Calculated properties

Within DFT (PBE), TaSbS5 [I4mm] is found to have an E$_{form}$ of -0.18 eV/atom.
Within MACE-MPA-0 (machine-learned potential), Co6 Ta1 W1 [P$\bar{6}$m2, #187] (+0.75% isotropic strain within the (0001) plane) is found to have a volume per atom of 12.0 A^3/atom.
Within PET-OMAD-S (machine-learned potential), Hf5 Pt3 Si8 [Pm, #6] is found to have a bulk modulus of 147 GPa.
ordered Sn$_{0.4}$Si$_{0.1}$Ge$_{0.5}$ [Imm2, #44] (-1.5% isotropic strain within the (001) plane) was studied in DFT (PBE), where its volume per atom equals 27.9 A^3/atom.
ordered Ta$_{0.375}$Nb$_{0.625}$N [P3m1, #156] (+1.5% [0001] uniaxial strain) was studied in DFT (r2SCAN), where its lattice constant a equals 2.941 Å, its cell parameter along the c axis equals 23.40 Å, its mass per unit volume equals 10.61 g/cm3, its mean distance to the closest neighbouring atom equals 2.237 Å, its shortest center-to-vertex distance in the N coordination polyhedron equals 2.232 Å and its longest N–neighbour distance in the first coordination sphere equals 2.250 Å.
Within DFT (PBEsol), wurtzite mercury telluride (-1.5% isotropic strain within the (11$\bar{2}$0) plane) is found to have a computed band gap of 0.00 eV. Measurements on unstrained HgTe (zincblende, F-43m) find a band gap of 0.0 eV (298 K, zero-gap, direct).
Ag1 Au3 [Pm$\bar{3}$m, #221] (cell parameters taken from CuAu$_{3}$) was studied in DFT (PBEsol), where its average Fermi velocity equals 10.10 10⁵ m/s, its G$_{H}$ equals 46.04 GPa, its aggregate Young's modulus Y (VRH) equals 129.8 GPa, its single-crystal elastic constant C11 equals 272.1 GPa, its single-crystal elastic constant C12 equals 222.8 GPa and its single-crystal elastic constant C44 equals 69.83 GPa.
Mn2SbBr [R3m] was studied in r²SCAN+rVV10, where its magnetic moment equals 0.00 μB/atom.
Within WC, vacancy-ordered double perovskite cesium hexaiodostannate (-2% [111] uniaxial strain) is found to have a computed band gap of 0.00 eV.
Hg1 Pd3 [Pm$\bar{3}$m, #221] was studied in vdW-DF-cx, where its volume per atom equals 15.7 A^3/atom.
NiIrCo [P3m1] was studied in DFT (PBEsol) (remark: doubtful), where its near-Fermi-level density of states (DOS, window half-width ≈ 0.4 eV) equals 1.405 states/eV per atom and its largest atomic spin magnetic moment equals 1.603 Bohr magnetons.
Within HSE03, As1 Cl3 Sr3 [Pm$\bar{3}$m, #221] is found to have a computed smallest direct gap of 2.130 eV.